{"formula": "Hf2CuGe", "sg": "P21/m", "case": "(010) surface, 7.5 Å film", "xc": "PBEsol", "surface energy σ [J/m²]": 2.12}
{"formula": "La6Co2Pd", "sg": "P-31m", "case": "(11-20) surface, 3.5 Å film", "xc": "r²SCAN+rVV10", "surface energy σ [J/m²]": 0.93}
{"formula": "(101) Y₅NiAu₄ surface", "sg": "P4/mmm", "case": "film 6.9 angstroms in thickness", "xc": "r2SCAN", "surface energy σ [J/m²]": 1.19}
{"formula": "La3Pd", "sg": "Pnma", "case": "(100) surface, 10.8 Å film", "xc": "PBEsol", "surface energy σ [J/m²]": 0.98}
{"formula": "(110) cadmium cyanamide surface", "sg": "I4̄2d", "case": "film 6.9 angstroms in thickness", "xc": "PBEsol", "surface energy σ [J/m²]": 0.28}
{"formula": "(112̄0) MnCuGa surface", "sg": "P6̄m2", "case": "film 10.2 angstroms in thickness", "xc": "PET-OMat-S (machine-learned potential)", "surface energy σ [J/m²]": 1.35}
{"formula": "(010) Ba₃NF₃ surface", "sg": "P2₁/m", "case": "film 6.0 angstroms in thickness", "xc": "r2SCAN", "surface energy σ [J/m²]": 0.55}
{"formula": "FeNb2O6", "sg": "C2/m", "case": "(010) surface, 7.5 Å film", "xc": "r²SCAN+rVV10", "surface energy σ [J/m²]": 1.06}
{"formula": "(100) molybdenum diphosphide surface", "sg": "Cmc2₁", "case": "film 9.4 angstroms in thickness", "xc": "HSE06", "remark": "doubtful: it includes the strain energy of another functional's geometry", "surface energy σ [J/m²]": 2.61}
{"formula": "(100) YMnPdSi₂ surface", "sg": "I4̄m2", "case": "film 6.0 angstroms in thickness", "xc": "r2SCAN", "surface energy σ [J/m²]": 1.37}
{"formula": "alpha-WB", "sg": "I41/amd", "case": "(100) surface, 6.2 Å film", "xc": "r²SCAN+SOC", "remark": "doubtful: it includes the strain energy of another functional's geometry", "surface energy σ [J/m²]": 3.72}
{"formula": "(010) Zr₄BTe₄ surface", "sg": "C2/m", "case": "film 5.6 angstroms in thickness", "xc": "HSEsol", "remark": "doubtful: it includes the strain energy of another functional's geometry", "surface energy σ [J/m²]": 1.17}
{"formula": "(101̄0) elemental mercury surface", "sg": "P6₃/mmc", "case": "film 11.0 angstroms in thickness", "xc": "MACE-MPA-0 (machine-learned potential)", "surface energy σ [J/m²]": 0.08}
{"formula": "(001) SrBiAs surface", "sg": "Cmcm", "case": "film 10.8 angstroms in thickness", "xc": "HSE06", "remark": "doubtful: it includes the strain energy of another functional's geometry", "surface energy σ [J/m²]": 0.43}
{"formula": "(001) strontium nickelate surface", "sg": "Pnma", "case": "film 5.3 angstroms in thickness", "xc": "PBEsol", "surface energy σ [J/m²]": 0.79}
{"formula": "(100) CdZn₂Te₃ surface", "sg": "Cmc2₁", "case": "film 19.7 angstroms in thickness", "xc": "LDA", "remark": "doubtful: it includes the strain energy of another functional's geometry", "surface energy σ [J/m²]": 0.43}
{"formula": "(010) Cs₂Pb₂STe₂ surface", "sg": "C2/m", "case": "film 13.1 angstroms in thickness", "xc": "HSE06", "surface energy σ [J/m²]": 0.15}
{"formula": "(100) Ag₂CuSnTe₄ surface", "sg": "I4̄2m", "case": "film 9.2 angstroms in thickness", "xc": "HISS", "remark": "doubtful: it includes the strain energy of another functional's geometry", "surface energy σ [J/m²]": 0.46}
{"formula": "(112̄0) BaRhPd₂Ga₄ surface", "sg": "R3̄m", "case": "film 10.6 angstroms in thickness", "xc": "r²SCAN+D3(BJ)+SOC", "remark": "doubtful: it includes the strain energy of another functional's geometry", "surface energy σ [J/m²]": 1.18}
{"formula": "(101) Pd₅Ni surface", "sg": "P4/mmm", "case": "film 5.3 angstroms in thickness", "xc": "HSE06", "remark": "doubtful: it includes the strain energy of another functional's geometry", "surface energy σ [J/m²]": 1.61}
{"formula": "Zr2SbP", "sg": "P63/mmc", "case": "(11-20) surface, 9.5 Å film", "xc": "r2SCAN", "surface energy σ [J/m²]": 1.60}
{"formula": "(110) Ti₂Al₃ surface", "sg": "P4/m", "case": "film 13.3 angstroms in thickness", "xc": "HSE06", "remark": "doubtful: it includes the strain energy of another functional's geometry", "surface energy σ [J/m²]": 2.42}
{"formula": "(100) Cs₂AgAuCl₆ surface", "sg": "I4/mmm", "case": "film 3.6 angstroms in thickness", "xc": "PBEsol", "surface energy σ [J/m²]": 0.15}
{"formula": "(110) MnFeAs surface", "sg": "F4̄3m", "case": "film 3.8 angstroms in thickness", "xc": "MS-PBEl", "remark": "doubtful: it includes the strain energy of another functional's geometry", "surface energy σ [J/m²]": 1.59}
{"formula": "(101) Y₅Sc₄In₄ surface", "sg": "I4/m", "case": "film 8.8 angstroms in thickness", "xc": "HSE06", "remark": "doubtful: it includes the strain energy of another functional's geometry", "surface energy σ [J/m²]": 1.26}
{"formula": "CaY3", "sg": "P63/mmc", "case": "(10-10) surface, 12.6 Å film", "xc": "SevenNet-l3i5 (machine-learned potential)", "surface energy σ [J/m²]": 0.38}
{"formula": "(001) ullmannite-type IrBiTe surface", "case": "film 16.3 angstroms in thickness", "xc": "PET-MAD-S 1.6 (machine-learned potential)", "surface energy σ [J/m²]": 0.98}
{"formula": "(110) B1 strontium sulphide surface", "case": "film 8.4 angstroms in thickness", "xc": "MS2", "remark": "doubtful: it includes the strain energy of another functional's geometry", "surface energy σ [J/m²]": 0.88}
{"formula": "(112̄0) VNiGa surface", "sg": "P6₃/mmc", "case": "film 8.2 angstroms in thickness", "xc": "WC", "remark": "doubtful: it includes the strain energy of another functional's geometry", "surface energy σ [J/m²]": 1.94}
{"formula": "(110) Ba₃ZnN₂O surface", "sg": "P4/mmm", "case": "film 14.4 angstroms in thickness", "xc": "PBEsol", "surface energy σ [J/m²]": 0.39}
{"formula": "(001) IrPt surface", "sg": "I4₁/amd", "case": "film 15.5 angstroms in thickness", "xc": "r2SCAN", "surface energy σ [J/m²]": 2.61}
{"formula": "(112̄0) ScAuIn surface", "sg": "P6̄m2", "case": "film 7.0 angstroms in thickness", "xc": "LDA", "remark": "doubtful: it includes the strain energy of another functional's geometry", "surface energy σ [J/m²]": 1.53}